r2SCAN+rVV10 predicts that tricarbonyl(trimethylenemethane)ruthenium adsorbed on a full inhibitor layer of (dimethylamino)trimethylsilane (bound by SiMe3(NMe2) → SiC5H14N* + ½ H2; 0.9 per nm²) on clean (010) surface of orthorhombic NiSi (Pnma, b < a and b < c) (slab cell with a surface area of 1.13 nm²) (remark: the slab has a lower form) has a shortest distance from the molecule's Ru to the surface's Si of 2.56 Å, a shortest distance from the molecule's C to the surface's Ni of 1.85 Å, a shortest distance from the molecule's C to the surface's Si of 1.90 Å, a height of the precursor's Ru above the undisturbed layer's top heavy atom of -2.5 Å and a net Bader charge of the adsorbed molecule of -1.67 e.